DFT results

[transition-state theory on HSE06-D3(BJ)//r²SCAN+rVV10] SiOCH, modeled as methylated amorphous SiO2 with 2.8 Si-CH3 and 1.4 OH per nm², reaction O-H* + SiMe2(tBu)(NMe2) → O-SiMe2(tBu)* + HNMe2 (SiMe2(tBu)(NMe2) = (tert-butyl)(dimethylamino)dimethylsilane), 1.45 nm² slab cell, gas phase at 10 Pa (remark: not checked against measurements; one patch of a glass that a learned potential made; the slab may have a lower form): decadic logarithm of the rate constant for release of the gaseous product from the surface in s⁻¹ at 250 °C = 12.8